DFT results

formula & space group & case & theory & remark & result & observed \\
\hline
(1 1 0) Sc₃ZnN surface & No. 221 & - & PBEsol & - & surface energy γ 1.74 J/m² & - \\
K₂Cu₄O₃ & No. 119 & temperature: 300, grain: 20 & Boltzmann equation in PET-MAD, on a structure that the potential relaxed and DFT didn't & - & MLIP-BTE ⟨κ_lat⟩ at 300 K 0.83 W m⁻¹ K⁻¹; lattice contribution to the thermal conductivity at 300 K, maximum over all directions (Boltzmann transport, machine-learnt potential) 1.12 W m⁻¹ K⁻¹; lowest principal lattice thermal conductivity (LTC) at 300 K from a phonon BTE calculation with a machine learning potential (MLP) 0.69 W m⁻¹ K⁻¹; max-to-min anisotropy ratio of the phonon thermal conductivity at 300 K from BTE calculations with a machine-learned force field 1.63; orientation-averaged phonon thermal conductivity at 300 K excluding phonon-isotope scattering (BTE with MLIP force constants) 0.84 W m⁻¹ K⁻¹; avg. phonon linewidth/frequency (300 K, BTE, ML potential) 3.00 % & - \\
LiGaAl₂GeAs₄ & No. 160 & temperature: 300 & Boltzmann equation in PET-MAD, on a structure that the potential relaxed and DFT didn't & - & coherence fraction κ_C/κ_L at 300 K (MLIP, BTE) 0.59 %; 4ph share of the total scattering rate of heat-carrying phonons at 300 K (phonon BTE with an ML potential) 12.1 %; phonon mean free path at 50% cumulative lattice thermal conductivity at 300 K (BTE, machine-learning potential) 74.2 nm; lattice thermal conductivity along the a axis at 300 K from the Boltzmann transport equation with a machine learning interatomic potential 18.88 W m⁻¹ K⁻¹; lattice thermal conductivity along the b axis at 300 K from the Boltzmann transport equation with a machine-learning potential 18.88 W m⁻¹ K⁻¹; κ_L along c at 300 K (MLIP-BTE) 3.47 W m⁻¹ K⁻¹ & - \\
ordered K₀.₂₅Na₀.₇₅Si₂ & No. 191 & - & r2SCAN, from the optical spectrum & - & ω_p,intra 4.95 eV & - \\
Cs2BaSb & F-43m & - & r2SCAN & - & ρ 5.03 g/cm3; decomposition energy ΔE_d (compound minus competing phases) 349 meV per atom; atomisation energy per atom 1.90 eV per atom; density of states at the Fermi energy 0.76 per eV per atom & - \\
CaIrSi₃ & No. 107 & - & r2SCAN & - & bulk modulus 119 GPa & - \\
(0 2 1) ErWB₄ surface & No. 65 & - & r2SCAN & - & surface energy γ 2.82 J/m² & - \\
Zn12GaAl3Sb8Te10 & P21 & (100) surface & r2SCAN+rVV10 & - & surface energy γ 0.56 J/m² & - \\
Ni₂Cr₂Ge₂O₉ & No. 165 & temperature: 300 & Boltzmann equation in the hybrid HSE06 & - & mean relative phonon linewidth at 300 K (BTE, HSE06) 1.02 %; κ_C/(κ_P + κ_C) at 300 K (phonon BTE, HSE06) 3.34 % & - \\
BaPdO₃ & No. 194 & - & r2SCAN+rVV10 & - & formation enthalpy -1.65 eV per atom & - \\
Sc17CO6N10 & C2/m & wavelength: 555, thickness: 200 & PBEsol, for the best-conducting or the mean polarisation & above a zero of ε1 at 1.76 eV that is too damped to count & lowest plasmon energy (best-conducting or mean polarization) 13.18 eV & - \\
SnTe & No. 186 & - & HSEsol & - & formation enthalpy -0.26 eV per atom & SnTe (Fm-3m): formation enthalpy = -15.04 kcal/mol \\
(10-14) LaScTe₂ surface & No. 166 & - & r2SCAN & - & surface energy γ 0.37 J/m² & - \\
zincblende MgSe & - & - & DD-r2SCANH with spin-orbit coupling & - & calculated energy gap 4.51 eV & band gap = 4.05 eV (zinc blende, 300 K) \\
half-Heusler TiPtSn & - & temperature: 300, mass of: Ti, mass: 91.2 & Boltzmann equation in r2SCAN, with Ti's mass set to 91.2 & - & relative coherence contribution to the lattice thermal conductivity at 300 K (BTE, r2SCAN, one element's mass changed) 0.51 %; four-phonon contribution to the total scattering rate of heat-carrying phonons at 300 K with one element's mass modified (BTE, r2SCAN) 4.3 %; Λ_50 at 300 K (phonon BTE, r2SCAN, mass of one element changed) 76.6 nm; κ_L along a at 300 K (BTE, r2SCAN, one element's mass modified) 14.79 W m⁻¹ K⁻¹; b-axis lattice thermal conductivity at 300 K (BTE, r2SCAN) with the atomic mass of one element changed 14.79 W m⁻¹ K⁻¹; κ_L along c at 300 K (r2SCAN BTE, mass of one atomic species changed) 14.79 W m⁻¹ K⁻¹ & - \\
MgTe2 & Pbca & temperature: 600, bands: hse06, carriers: holes, doping: 19 & phonons at Γ and the response to a field (r2SCAN+rVV10) & - & AMSET input static dielectric constant ε_0 12.3; effective polar phonon frequency in energy units 31 meV & - \\
YMg(CN₂)N & No. 160 & - & r2SCAN & - & static dielectric constant ε_0 14.2 & - \\
SnGeSe2 & P213 & - & r2SCANh & - & average volume per atom 26.9 Å³/atom & - \\
pirquitasite (Ag₂ZnSnS₄) & No. 82 & - & r2SCAN+rVV10 & - & ρ 4.85 g/cm3; decomposition energy ΔE_d (compound minus competing phases) 8 meV per atom; atomisation energy per atom 3.46 eV per atom & density = 4.822 g/cm³ (pirquitasite, calculated from X-ray cell, X-ray diffraction) \\
La4Si3 & I-43d & (310) surface & r2SCAN & - & surface energy γ 1.04 J/m² & - \\
Th2Mn6CoNiP24 & R-3 & - & r2SCAN & - & formation enthalpy -0.54 eV per atom & - \\
chalcopyrite ZnGeN₂ & - & carriers: electrons & full matrix elements in PBEsol, on HSE06's bands & - & mobility of electrons from a full-matrix-element calculation 1300 cm²/Vs & - \\
(1 2 1) LiSrAgSiS₄ surface & No. 82 & - & r2SCAN+rVV10 & - & surface energy γ 0.68 J/m² & - \\
(1 0 0) CaInSe₂ surface & No. 227 & - & r2SCAN+rVV10 & - & surface energy γ 0.33 J/m² & - \\